* RbPN₂ (Fd3̄m): GGA-PBEsol Poisson's ratio (Hill average) 0.230, longitudinal speed of sound in a polycrystal 8.491 km/s, transverse speed of sound in a polycrystal 5.026 km/s, elastic Debye temperature 702.3 K
* YV2Ga2 (I4/mmm), at 10 GPa: GGA-PBEsol density of states within about 0.2 eV of the Fermi level 0.922 states/eV per atom
* MgCdO₂ (R3m), at p = 4 GPa: r²SCAN lattice constant a 3.324 Å, lattice constant c 16.91 Å, density 5.194 g/cm³, mean distance to the nearest neighbour 2.000 Å
* Ti₂ZnGe₃ (Amm2), biaxial ε∥ = -2%, (100) plane: HSE12s volume 15.1 Å³ per atom